Simulation summary

When the Pd(Si) defect in 4H-silicon carbide (4H phase, 1×10²⁰ defects/cm³ on Si h sites, -1 charge state, spin moment 3 μB each, excluding scattering by free carriers) is calculated with r2SCAN + T-matrix and Boltzmann transport (remark: this method missed its lab check on dopants that give free carriers; the defect's scattering is probably a little low; leaves out scattering by the defect's spin or reorientation), the mean phonon-defect scattering rate at 2 THz (force-constant perturbation only) is 0.11 ns⁻¹, the mean phonon-defect scattering rate at 3 THz (force-constant perturbation only) is 0.63 ns⁻¹, the mean phonon-defect scattering rate at 4 THz (force-constant perturbation only) is 2.5 ns⁻¹, the mean phonon-defect scattering rate at 6 THz (force-constant perturbation only) is 44 ns⁻¹, the mean phonon-defect scattering rate at 8 THz (force-constant perturbation only) is 140 ns⁻¹ and the mean phonon-defect scattering rate at 12 THz (force-constant perturbation only) is 90 ns⁻¹.